Simulation summary

Calculations on an extra hydrogen atom in an interstitial position near the boundary between HfO2/SiO2 and the (001) face of Si0.75Ge0.25 strained to match silicon (0.3 Å into the amorphous SiO2 from interface 4, the lower (001) face of Si0.75Ge0.25 against SiO2, bonded to 1 O at charge +1, bonded to 1 Si at charge -1, Fermi level at the VBM of Si0.75Ge0.25, against H2 molecules) with HSE06 (remark: one site in one model; not converged with the cell's size; its depth differs with its charge; not checked against measurements) yield an E_form(q = -1) of 0.52 eV. With r2SCAN ΔSCF on r2SCAN+rVV10 geometries, we obtain for a C atom (in C8H24MoN4; bonded to 3 H and N; one of 8 alike) of reacted Mo(NMe2)4 (inserted into a surface Si-O bond) on amorphous SiO2 surface at a coverage of 4.1 F atoms per nm² (0.69 nm⁻² coverage) (remark: its lab check passed, but had no case like this; one small patch, and a learned potential made the glass; the surface is metastable, as it has a lower form; other products may be lower) a C 1s binding energy (referenced to the vacuum level of the adsorbate-free surface, calibrated to one measured line) of 290.59 eV. With harmonic transition-state theory on optB88-vdW//rev-vdW-DF2, we obtain for the reaction Ru(Me-amd)2(CO)2* + O* → Ru(Me-amd)(CO)2* + CH3NC(CH3)(O)NCH3* on Ru(10-15) precovered with 5.9 O per nm² (1.69 nm² cell, Me-amd: N,N'-dimethylacetamidinate) (remark: the same calculation in rev-vdW-DF2 missed its lab check on clean surfaces' barriers; the layer rearranges into a higher form than its reference, and a lower one may exist; the search may have missed a lower arrangement of the layer; the path's real top is probably higher; only an estimate, as no saddle converged; may be too fast, as any rise to the separated fragments isn't counted) a log₁₀(k_1/s⁻¹), forward step, per site with θ = 1 for each adsorbed reactant, T = 200 °C of -3.3, a log₁₀(k_1/s⁻¹), forward step, per site with θ = 1 for each adsorbed reactant, T = 300 °C of -0.7 and a log₁₀(k_1/s⁻¹), forward step, per site with θ = 1 for each adsorbed reactant, T = 400 °C of 1.1. Calculations on a substitutional cadmium impurity at the indium site (CdIn) in In3AlAs4 (P-43m, cubic) (chemically ordered alloy, elemental reservoirs (Δμ_i = 0 for all species)) with rev-vdW-DF2 with HSE06 band edges (remark: not checked against measurements) yield a formation energy with the Fermi level at midgap of 0.67 eV and an equilibrium charge state for a mid-gap Fermi level of -1 e. With r2SCAN, we obtain for an O atom (bonded to 3 Ga; 3.98 Å from the defect) at an O vacancy holding two H (charge +2; as one H on metal and a hydroxyl; the missing O was bonded to 4 Zn; nearest metals Zn at 1.8 Å, Zn at 2.1 Å, Zn at 2.7 Å, Zn at 2.9 Å and Ga at 3.5 Å) in In-Ga-Zn oxide (amorphous, 1:3:6 metal atomic ratio) (remark: such values missed their lab check; a learned potential made the glass) a C_Q(¹⁷O) of 5.39 MHz and an asymmetry parameter η of the electric field gradient tensor of 0.33. With r2SCAN+rVV10//rev-vdW-DF2, we obtain for CH2C(CH2)NH2* on Al-terminated NiAl(100) (remark: the same calculation in rev-vdW-DF2 missed its lab check) an E_f [CH4(g)/NH3(g)/H2(g) reference] of 1.63 eV. Calculations on an ordered alloy with Y on 1 of 4 Al sites in AlN (P63mc) (wurtzite structure, neutral Al3YN4 cell of symmetry P3m1, Y fills whole (0001) planes, in shear on (10-10) along [-12-10], other stresses relaxed) with r2SCAN (remark: the cell distorts with no load, and only one orientation of that was followed; a plane has slipped, so the cell is no longer wurtzite) yield a shear stress based on instantaneous area at a shear strain γ of 21% of 14.6 GPa and a shear stress based on instantaneous area at a shear strain γ of 24.5% of 14.1 GPa. Calculations on a Zn atom (bonded to 4 O at 1.86 to 2.05 Å) in In-Ga-Zn oxide (amorphous, 2:3:1 metal atomic ratio) (quenched sample no. 5, free of defects) with LAK on r2SCAN geometries (remark: such values missed their lab check; a learned potential made the glass) yield a ⁶⁷Zn NMR quadrupolar coupling parameter C_Q of 27.0 MHz.